Relaxed structures from a DFT study of O on P's site at the In core of the 90° Shockley partial in InP (F-43m)

They can include metastable forms and reference structures, such as a clean host or a free molecule. Learned potentials proposed many of the starting structures, and made any amorphous part.

The defect in the dipole's cell (In288OP287, charge +1), relaxed in r2SCAN:
576
Lattice="20.4103 -20.5032 0.021 22.9027 20.5032 -0.0398 0 0 16.707" pbc="T T T"
P 11.415 -10.667 0.022
P 21.138 -7.262 0.001
P 28.303 -7.266 0
In 8.951 -6.369 0.014
In 23.548 -6.401 -0.001
In 30.704 -6.439 0.023
P 30.783 -3.872 0.009
P 37.693 -3.929 -0.001
P 8.851 -3.811 0.014
P 23.696 -3.84 -0.006
In 3.961 -2.983 0.006
In 1.11 0.429 0.002
In 8.222 0.406 0.044
P 36.877 2.937 -0.007
P 22.04 2.983 -0.013
O 14.977 3.234 -0.008
In 17.117 3.849 0
In 24.465 3.863 -0.014
P 17.375 6.389 0.008
P 24.588 6.417 -0.007
P 31.879 6.36 0.039
In 19.792 7.237 -0.004
In 27.012 7.264 0
In 34.304 7.252 -0.007
P 12.65 9.799 -0.013
P 19.818 9.796 0.004
P 27.048 9.824 -0.006
In 15.043 10.634 0.032
In 22.218 10.674 -0.009
In 29.469 10.684 0.007
P 22.174 13.235 -0.015
P 29.439 13.247 -0.015
In 17.393 14.028 -0.004
In 24.58 14.096 -0.021
In 19.639 17.495 -0.032
P 3.537 -0.443 0.066
In 31.861 3.781 0.113
P 15.006 13.179 0.088
In 14.515 0.839 0.158
In 33.185 -3.089 0.288
P 33.932 -0.617 0.902
In 12.011 0.691 1.496
P 36.005 -0.629 1.743
P 12.757 -3.724 1.924
In 13.883 3.897 1.902
In 12.672 -6.305 2.028
In 15.271 -2.896 2.03
P 30.052 -0.503 2.006
P 15.869 -0.383 2.032
In 25.389 0.443 1.99
In 40.849 0.45 2.039
P 18.39 2.97 2.036
P 11.473 3.133 1.981
In 20.817 3.849 2.046
In 6.76 3.898 2.038
P 13.88 6.43 2.031
In 9.057 7.288 2.03
In 23.225 17.512 2.049
P 22.843 20.058 2.046
P 17.626 -17.504 2.089
In 20.038 -16.645 2.095
P 19.912 -14.091 2.093
P 27.082 -14.061 2.068
In 15.03 -13.264 2.098
In 22.32 -13.24 2.092
P 15.035 -10.683 2.092
P 22.286 -10.683 2.088
P 29.447 -10.676 2.078
In 31.858 -9.903 2.094
In 10.212 -9.764 2.115
In 17.462 -9.818 2.094
In 24.685 -9.822 2.09
P 31.846 -7.366 2.095
P 24.721 -7.267 2.087
P 10.23 -7.176 2.101
P 17.515 -7.248 2.095
In 19.946 -6.406 2.091
In 27.121 -6.424 2.086
P 27.228 -3.866 2.076
P 5.22 -3.818 2.106
P 20.101 -3.844 2.095
In 36.515 -3.142 2.102
In 22.527 -2.972 2.079
In 29.625 -3.045 2.094
In 7.642 -2.918 2.14
P 22.948 -0.431 2.057
In 4.787 0.429 2.129
In 18.265 0.405 2.095
P 4.399 2.976 2.073
P 25.69 2.991 2.059
In 35.543 3.722 2.08
In 28.151 3.822 2.072
P 35.506 6.32 2.069
P 20.981 6.4 2.084
P 28.236 6.39 2.081
In 30.671 7.239 2.131
In 16.257 7.29 2.101
In 23.389 7.273 2.08
P 16.247 9.822 2.116
P 23.426 9.832 2.081
P 30.702 9.82 2.095
In 18.641 10.665 2.093
In 25.84 10.694 2.08
P 18.586 13.214 2.093
P 25.808 13.256 2.071
In 20.972 14.086 2.075
In 28.225 14.125 2.076
P 20.838 16.642 2.057
In 34.225 -6.539 2.224
P 7.247 -0.377 2.249
P 33.03 2.884 2.251
P 34.166 -4.002 2.41
In 32.353 0.415 2.652
P 12.349 -0.408 3.826
In 28.831 0.424 4.038
In 37.085 0.429 3.993
P 14.935 2.966 4.047
P 13.861 -7.179 4.149
In 11.639 -2.882 4.07
P 26.445 -0.441 4.129
P 39.566 -0.436 4.057
P 22.03 2.993 4.133
P 7.91 3.102 4.133
In 39.291 3.841 4.132
In 24.465 3.855 4.139
In 10.291 3.965 4.119
P 10.263 6.495 4.117
In 12.676 7.241 4.144
P 24.437 16.649 4.142
In 19.639 17.527 4.133
P 21.233 -17.516 4.182
In 23.633 -16.659 4.186
P 16.276 -14.102 4.18
P 23.509 -14.106 4.181
In 25.902 -13.251 4.177
In 18.697 -13.243 4.18
P 11.419 -10.678 4.194
P 18.675 -10.681 4.177
P 25.854 -10.7 4.177
In 28.249 -9.873 4.173
In 13.833 -9.766 4.172
In 21.091 -9.831 4.178
P 21.14 -7.271 4.175
P 28.249 -7.332 4.177
In 30.662 -6.599 4.191
In 23.546 -6.405 4.173
In 16.306 -6.345 4.171
In 9.029 -6.238 4.192
P 30.642 -4.076 4.168
P 37.704 -3.905 4.204
P 16.419 -3.771 4.168
P 23.688 -3.848 4.168
P 9.066 -3.629 4.196
In 3.938 -2.989 4.185
In 18.896 -2.965 4.172
In 26.093 -2.989 4.163
P 3.543 -0.446 4.175
P 19.351 -0.431 4.223
In 1.137 0.435 4.151
In 14.749 0.395 4.17
In 21.783 0.439 4.166
P 29.347 2.945 4.183
P 36.849 2.972 4.15
In 17.314 3.838 4.171
P 17.409 6.393 4.181
P 24.602 6.416 4.16
P 31.875 6.352 4.243
In 34.307 7.238 4.163
In 19.804 7.255 4.177
In 27.025 7.278 4.164
P 12.655 9.788 4.159
P 19.828 9.808 4.178
P 27.074 9.847 4.163
In 15.05 10.616 4.216
In 22.224 10.679 4.172
In 29.498 10.731 4.174
P 22.174 13.236 4.163
P 29.507 13.314 4.158
In 17.395 14.043 4.188
In 24.577 14.094 4.157
In 31.844 3.773 4.333
P 15.026 13.152 4.265
In 8.361 0.578 4.382
In 32.927 -3.127 4.49
P 32.252 -0.638 5.13
In 10.853 0.585 5.632
P 30.173 -0.637 5.951
P 36.122 -0.502 6.137
In 40.822 0.435 6.148
P 17.522 -7.239 6.249
In 29.586 -3.134 6.243
In 25.353 0.462 6.242
P 11.444 3.031 6.172
P 25.663 3.008 6.241
In 20.883 3.844 6.246
In 13.826 3.855 6.188
In 28.11 3.854 6.239
P 13.848 6.405 6.232
In 9.072 7.278 6.228
P 25.803 13.243 6.243
In 20.974 14.097 6.248
In 28.217 14.106 6.24
P 20.835 16.655 6.226
In 23.224 17.525 6.228
P 22.854 20.076 6.196
P 17.606 -17.514 6.263
In 20.025 -16.657 6.271
P 19.904 -14.098 6.273
P 27.093 -14.071 6.273
In 22.314 -13.25 6.272
In 15.07 -13.219 6.269
P 15.051 -10.652 6.256
P 22.278 -10.691 6.27
P 29.456 -10.682 6.262
In 31.867 -9.904 6.279
In 10.214 -9.766 6.28
In 17.476 -9.802 6.261
In 24.678 -9.831 6.264
P 31.852 -7.36 6.296
P 24.707 -7.277 6.266
P 10.23 -7.178 6.277
In 27.11 -6.454 6.269
In 19.951 -6.401 6.259
In 12.667 -6.293 6.257
P 27.191 -3.899 6.264
P 5.203 -3.844 6.263
P 20.101 -3.844 6.251
P 12.737 -3.703 6.256
In 22.525 -2.974 6.254
In 36.507 -3.05 6.276
In 7.613 -2.922 6.264
In 15.244 -2.908 6.294
P 6.996 -0.432 6.317
P 22.945 -0.433 6.253
In 4.627 0.426 6.298
In 18.123 0.431 6.305
P 4.401 2.985 6.256
P 18.477 2.977 6.256
In 35.634 3.845 6.28
In 6.778 3.883 6.253
P 20.999 6.402 6.259
P 28.224 6.414 6.26
P 35.554 6.406 6.254
In 16.238 7.251 6.273
In 23.403 7.27 6.251
In 30.657 7.266 6.306
P 16.245 9.796 6.298
P 23.433 9.829 6.256
P 30.698 9.84 6.269
In 18.637 10.652 6.267
In 25.845 10.684 6.252
P 18.595 13.201 6.266
In 34.237 -6.532 6.369
P 15.662 -0.369 6.403
P 33.212 2.94 6.433
P 34.191 -3.989 6.486
In 33.842 0.464 6.824
P 10.584 -0.436 8.012
In 29.124 0.436 8.191
In 37.36 0.404 8.17
In 25.905 -13.208 8.35
In 13.839 -9.795 8.35
P 13.89 -7.223 8.322
In 16.33 -6.388 8.348
P 16.478 -3.832 8.343
P 23.689 -3.833 8.348
In 18.927 -2.985 8.348
In 26.098 -2.958 8.342
In 11.269 -2.906 8.254
P 19.365 -0.451 8.34
P 39.748 -0.452 8.281
P 26.635 -0.429 8.259
In 21.768 0.443 8.327
P 36.877 2.937 8.347
P 7.949 2.979 8.326
P 22.061 2.992 8.342
P 29.372 2.978 8.311
P 14.995 3.112 8.332
In 10.308 3.887 8.282
In 17.37 3.905 8.347
In 24.479 3.867 8.34
In 39.293 3.856 8.325
P 10.264 6.432 8.304
P 24.595 6.421 8.347
In 12.663 7.235 8.327
In 19.836 7.287 8.349
In 34.302 7.253 8.346
P 12.656 9.776 8.34
P 27.052 9.828 8.348
In 22.239 10.698 8.344
P 29.44 13.248 8.338
P 22.184 13.254 8.338
In 17.392 14.027 8.35
In 24.59 14.107 8.332
P 24.457 16.664 8.315
In 19.639 17.495 8.322
P 21.234 -17.516 8.359
In 23.636 -16.658 8.366
P 16.279 -14.087 8.362
P 23.52 -14.099 8.359
In 18.699 -13.228 8.361
P 11.414 -10.666 8.375
P 18.669 -10.664 8.358
P 25.88 -10.658 8.351
In 21.088 -9.819 8.356
In 28.285 -9.828 8.352
P 21.133 -7.257 8.355
P 28.307 -7.274 8.357
In 30.711 -6.455 8.378
In 8.95 -6.367 8.368
In 23.543 -6.396 8.353
P 30.787 -3.884 8.363
P 37.694 -3.929 8.352
P 8.852 -3.811 8.367
In 3.966 -2.976 8.36
P 3.541 -0.437 8.424
In 1.114 0.43 8.358
In 8.196 0.404 8.387
P 17.445 6.445 8.358
P 31.876 6.361 8.392
In 27.017 7.267 8.353
P 19.843 9.836 8.357
In 15.045 10.626 8.386
In 29.471 10.685 8.361
P 15.007 13.173 8.441
In 14.546 0.597 8.535
In 31.854 3.781 8.466
In 33.185 -3.092 8.643
P 33.932 -0.619 9.256
In 12.065 0.579 9.809
P 36.005 -0.631 10.096
P 12.751 -3.717 10.277
In 25.384 0.448 10.345
P 17.629 -17.504 10.442
In 20.041 -16.644 10.446
P 19.914 -14.089 10.444
P 27.096 -14.066 10.426
In 22.322 -13.24 10.443
P 15.033 -10.679 10.445
P 22.286 -10.683 10.439
P 29.458 -10.695 10.436
In 24.686 -9.823 10.439
P 24.721 -7.267 10.436
In 19.94 -6.4 10.446
In 27.121 -6.423 10.436
In 12.669 -6.297 10.38
P 27.227 -3.864 10.426
In 22.519 -2.965 10.434
In 29.625 -3.047 10.443
In 15.273 -2.921 10.412
P 30.051 -0.504 10.356
P 22.941 -0.423 10.413
In 40.851 0.45 10.394
P 4.418 2.979 10.432
P 11.441 3.022 10.376
P 18.499 2.983 10.433
P 25.682 2.996 10.427
In 35.541 3.723 10.433
In 28.144 3.824 10.431
In 6.786 3.892 10.4
In 13.793 3.935 10.433
In 20.892 3.858 10.437
P 35.505 6.321 10.422
P 21.003 6.413 10.439
P 28.235 6.391 10.437
P 13.852 6.464 10.441
In 9.08 7.266 10.393
In 16.252 7.268 10.445
In 23.404 7.284 10.438
P 23.436 9.841 10.436
P 30.702 9.821 10.45
In 18.638 10.666 10.446
In 25.848 10.7 10.435
P 18.587 13.217 10.447
P 25.813 13.261 10.425
In 20.973 14.089 10.43
In 28.229 14.128 10.43
P 20.839 16.644 10.411
In 23.227 17.514 10.403
P 22.847 20.06 10.403
In 15.028 -13.261 10.451
In 31.872 -9.928 10.454
In 10.212 -9.764 10.469
In 17.459 -9.81 10.451
P 31.852 -7.387 10.452
P 10.23 -7.177 10.454
P 17.508 -7.237 10.459
P 5.225 -3.814 10.46
P 20.092 -3.837 10.452
In 36.515 -3.144 10.456
In 7.649 -2.915 10.494
P 15.91 -0.432 10.457
In 4.796 0.431 10.489
In 18.283 0.426 10.455
In 30.67 7.239 10.486
P 16.248 9.81 10.469
In 34.226 -6.544 10.576
P 7.256 -0.373 10.612
P 33.027 2.885 10.602
P 34.167 -4.007 10.763
In 32.352 0.415 11.003
P 12.335 -0.427 12.204
In 37.085 0.428 12.345
In 11.641 -2.891 12.438
P 39.565 -0.437 12.41
In 28.831 0.424 12.389
P 21.235 -17.517 12.534
In 23.636 -16.661 12.537
P 16.275 -14.101 12.532
P 23.509 -14.107 12.532
In 25.903 -13.252 12.525
In 18.697 -13.242 12.531
P 11.42 -10.677 12.548
P 18.675 -10.681 12.529
P 25.854 -10.7 12.526
In 28.249 -9.872 12.518
In 13.833 -9.762 12.525
In 21.091 -9.831 12.528
P 21.14 -7.271 12.525
P 28.249 -7.332 12.525
P 13.859 -7.175 12.503
In 30.662 -6.6 12.537
In 23.545 -6.405 12.522
In 16.303 -6.338 12.545
In 9.029 -6.242 12.546
P 30.643 -4.076 12.518
P 23.688 -3.848 12.516
In 3.94 -2.989 12.537
In 18.893 -2.962 12.535
In 26.093 -2.987 12.513
P 3.553 -0.444 12.535
P 26.445 -0.441 12.481
In 1.144 0.435 12.508
In 14.728 0.399 12.535
In 21.791 0.44 12.533
P 29.347 2.945 12.537
P 22.031 2.995 12.549
P 36.849 2.972 12.502
P 7.927 3.111 12.516
In 17.305 3.835 12.502
In 39.29 3.842 12.483
In 10.333 3.921 12.499
In 24.466 3.856 12.522
P 17.407 6.391 12.534
P 24.602 6.417 12.522
P 10.272 6.461 12.49
In 12.675 7.235 12.549
In 34.307 7.238 12.517
In 19.801 7.255 12.521
In 27.026 7.278 12.522
P 12.655 9.782 12.545
P 19.827 9.808 12.53
P 27.074 9.847 12.52
In 22.223 10.679 12.523
In 29.498 10.731 12.529
P 22.175 13.236 12.517
P 29.507 13.313 12.512
In 17.394 14.041 12.542
In 24.577 14.095 12.511
P 24.439 16.65 12.495
In 19.638 17.526 12.487
P 37.704 -3.906 12.558
P 16.413 -3.76 12.565
P 9.067 -3.635 12.551
P 19.36 -0.429 12.587
P 14.922 2.973 12.556
P 31.875 6.352 12.597
In 15.049 10.612 12.563
P 15.026 13.149 12.619
In 8.371 0.589 12.746
In 31.844 3.773 12.686
In 32.927 -3.127 12.841
P 32.253 -0.638 13.48
In 10.865 0.577 14.007
P 30.174 -0.637 14.301
P 36.122 -0.502 14.49
In 40.82 0.435 14.5
P 22.852 20.073 14.547
P 17.603 -17.515 14.615
In 20.023 -16.658 14.62
P 19.902 -14.1 14.623
P 27.083 -14.066 14.629
In 22.311 -13.251 14.621
In 15.071 -13.22 14.621
P 15.052 -10.653 14.608
P 22.277 -10.692 14.62
P 29.449 -10.675 14.611
In 31.854 -9.882 14.637
In 10.216 -9.767 14.635
In 17.477 -9.808 14.615
In 24.675 -9.831 14.612
P 24.707 -7.277 14.615
P 10.232 -7.178 14.631
P 17.528 -7.245 14.607
In 27.109 -6.452 14.616
In 19.955 -6.405 14.613
In 12.671 -6.298 14.616
P 27.191 -3.899 14.613
P 5.201 -3.847 14.617
P 20.109 -3.849 14.604
P 12.736 -3.708 14.626
In 29.585 -3.132 14.592
In 22.533 -2.98 14.608
In 36.507 -3.049 14.629
In 7.613 -2.93 14.615
P 22.956 -0.441 14.613
In 25.361 0.457 14.599
P 4.392 2.981 14.612
P 11.509 3.009 14.595
P 25.672 3.003 14.609
In 20.809 3.841 14.638
In 35.636 3.845 14.632
In 6.761 3.888 14.611
In 28.117 3.853 14.599
P 13.867 6.361 14.649
P 20.976 6.395 14.614
P 28.226 6.413 14.617
P 35.555 6.406 14.607
In 9.06 7.286 14.57
In 16.236 7.263 14.62
In 23.388 7.262 14.608
P 23.424 9.821 14.61
P 30.698 9.84 14.624
In 18.637 10.648 14.619
In 25.838 10.679 14.607
P 18.593 13.197 14.621
P 25.799 13.239 14.597
In 20.972 14.093 14.603
In 28.215 14.102 14.594
P 20.834 16.652 14.579
In 23.222 17.523 14.581
P 31.847 -7.343 14.651
In 34.236 -6.53 14.72
In 15.227 -2.866 14.686
P 7.019 -0.435 14.684
In 4.641 0.423 14.659
In 18.128 0.427 14.658
P 18.364 2.981 14.654
In 13.91 3.807 14.749
In 30.659 7.266 14.661
P 16.241 9.8 14.651
P 34.19 -3.987 14.839
P 15.647 -0.29 14.798
P 33.214 2.94 14.785
In 33.842 0.464 15.175
P 10.636 -0.433 16.4
In 29.13 0.433 16.545
In 37.36 0.405 16.523
In 11.27 -2.92 16.624
P 39.747 -0.452 16.633
P 26.644 -0.435 16.614
In 10.271 3.925 16.611
P 21.223 -17.519 16.711
In 23.621 -16.657 16.716
P 16.279 -14.089 16.714
P 23.511 -14.099 16.711
In 18.7 -13.234 16.714
In 25.892 -13.201 16.701
P 18.673 -10.671 16.71
P 25.872 -10.653 16.703
In 13.842 -9.8 16.704
In 21.09 -9.823 16.709
In 28.275 -9.819 16.699
P 13.894 -7.228 16.679
In 16.331 -6.389 16.699
P 16.488 -3.829 16.694
In 18.939 -2.991 16.699
In 26.104 -2.963 16.696
P 19.369 -0.457 16.693
In 21.771 0.431 16.681
P 7.938 2.98 16.68
P 29.382 2.975 16.665
In 39.293 3.855 16.678
P 10.252 6.463 16.652
In 12.65 7.268 16.682
P 24.452 16.655 16.668
